According to MS2, YTa3O9 (P21/m) has a ΔH_f of -3.08 eV per atom.